Simulation summary

BeZnSi₂As₄ in I4̄, no. 82 / r²SCAN (remark: signs depend on the cell's orientation) / electronic contribution to the electro-optic coefficient r63 1.95 pm/V / electronic contribution to the electro-optic coefficient r41 1.90 pm/V / electronic contribution to the electro-optic coefficient r51 0.17 pm/V / electronic contribution to the electro-optic coefficient r13 0.17 pm/V
K2SrP4O12 in I-4 / r²SCAN (remark: signs depend on the cell's orientation) / electronic contribution to the electro-optic coefficient r41 0.03 pm/V / electronic contribution to the electro-optic coefficient r63 0.03 pm/V / electronic contribution to the electro-optic coefficient r51 -0.17 pm/V / electronic contribution to the electro-optic coefficient r13 -0.16 pm/V
CdZn4Se4S in Imm2 / r²SCAN (remark: signs depend on the cell's orientation) / electronic contribution to the electro-optic coefficient r42 -2.23 pm/V / electronic contribution to the electro-optic coefficient r51 2.27 pm/V / electronic contribution to the electro-optic coefficient r13 2.27 pm/V / electronic contribution to the electro-optic coefficient r23 -2.24 pm/V / electronic contribution to the electro-optic coefficient r33 0.00 pm/V
Cs₄Au₆S₅ in P31m, no. 157 / r2SCAN and r2SCAN+rVV10 (remark: signs depend on the cell's orientation) / electronic contribution to the electro-optic coefficient r33 -2.28 pm/V / electronic contribution to the electro-optic coefficient r13 0.39 pm/V / electronic contribution to the electro-optic coefficient r11 0.10 pm/V / electronic contribution to the electro-optic coefficient r51 0.49 pm/V
PbB5O7F3 in Cmc21 / r²SCAN (remark: signs depend on the cell's orientation) / electronic contribution to the electro-optic coefficient r51 1.04 pm/V / electronic contribution to the electro-optic coefficient r13 1.00 pm/V / electronic contribution to the electro-optic coefficient r33 -0.70 pm/V / electronic contribution to the electro-optic coefficient r42 -0.48 pm/V / electronic contribution to the electro-optic coefficient r23 -0.55 pm/V
C2H9Ag2N2S3Sb in Pc / r2SCAN and r2SCAN+rVV10 (remark: signs depend on the cell's orientation) / electronic contribution to the electro-optic coefficient r11 -0.42 pm/V / electronic contribution to the electro-optic coefficient r31 0.85 pm/V / electronic contribution to the electro-optic coefficient r53 0.84 pm/V / electronic contribution to the electro-optic coefficient r62 -0.07 pm/V / electronic contribution to the electro-optic coefficient r13 -0.78 pm/V / electronic contribution to the electro-optic coefficient r51 -0.73 pm/V
ordered In₀.₇₅Ga₀.₂₅P in P4̄3m, no. 215 / r²SCAN (remark: signs depend on the cell's orientation) / electronic contribution to the electro-optic coefficient r41 -2.83 pm/V
Pb₃TiO₅ in P2₁, no. 4 / r²SCAN (remark: signs depend on the cell's orientation) / electronic contribution to the electro-optic coefficient r43 -0.67 pm/V / electronic contribution to the electro-optic coefficient r32 -0.70 pm/V / electronic contribution to the electro-optic coefficient r22 1.06 pm/V / electronic contribution to the electro-optic coefficient r41 -0.15 pm/V / electronic contribution to the electro-optic coefficient r63 -0.14 pm/V / electronic contribution to the electro-optic coefficient r12 -0.43 pm/V
YBi3V4O16 in C222 / r²SCAN (remark: signs depend on the cell's orientation) / electronic contribution to the electro-optic coefficient r41 0.32 pm/V / electronic contribution to the electro-optic coefficient r63 0.25 pm/V / electronic contribution to the electro-optic coefficient r52 0.25 pm/V
Ag₅BiF₈ in I4̄m2, no. 119 / r²SCAN (remark: signs depend on the cell's orientation) / electronic contribution to the electro-optic coefficient r51 0.53 pm/V / electronic contribution to the electro-optic coefficient r13 0.56 pm/V
SrTeSe₂ in Pm, no. 6 / r2SCAN and r2SCAN+rVV10 (remark: signs depend on the cell's orientation) / electronic contribution to the electro-optic coefficient r33 14.5 pm/V / electronic contribution to the electro-optic coefficient r23 8.21 pm/V / electronic contribution to the electro-optic coefficient r42 10.2 pm/V / electronic contribution to the electro-optic coefficient r53 -4.62 pm/V / electronic contribution to the electro-optic coefficient r11 6.54 pm/V / electronic contribution to the electro-optic coefficient r13 -1.61 pm/V
Ba₄PdP₂ in I4̄2d, no. 122 / r2SCAN and r2SCAN+rVV10 (remark: signs depend on the cell's orientation) / electronic contribution to the electro-optic coefficient r63 -1.17 pm/V / electronic contribution to the electro-optic coefficient r41 -0.81 pm/V
BaLaON in Pca2₁, no. 29 / r²SCAN (remark: signs depend on the cell's orientation) / electronic contribution to the electro-optic coefficient r33 2.89 pm/V / electronic contribution to the electro-optic coefficient r13 -2.07 pm/V / electronic contribution to the electro-optic coefficient r23 -1.85 pm/V / electronic contribution to the electro-optic coefficient r51 -2.10 pm/V / electronic contribution to the electro-optic coefficient r42 -1.76 pm/V
ordered Ge₀.₅Si₀.₅S₂ in I4̄, no. 82 / r²SCAN (remark: signs depend on the cell's orientation) / electronic contribution to the electro-optic coefficient r63 -2.85 pm/V / electronic contribution to the electro-optic coefficient r41 -2.74 pm/V / electronic contribution to the electro-optic coefficient r13 1.35 pm/V / electronic contribution to the electro-optic coefficient r51 1.30 pm/V
AgMgAsO₄ in I4̄, no. 82 / r²SCAN (remark: signs depend on the cell's orientation) / electronic contribution to the electro-optic coefficient r13 0.24 pm/V / electronic contribution to the electro-optic coefficient r51 0.24 pm/V / electronic contribution to the electro-optic coefficient r63 -0.31 pm/V / electronic contribution to the electro-optic coefficient r41 -0.31 pm/V
CuGaGeS₄ in I4̄, no. 82 / r²SCAN (remark: signs depend on the cell's orientation) / electronic contribution to the electro-optic coefficient r41 -1.86 pm/V / electronic contribution to the electro-optic coefficient r63 -1.78 pm/V / electronic contribution to the electro-optic coefficient r13 -0.60 pm/V / electronic contribution to the electro-optic coefficient r51 -0.62 pm/V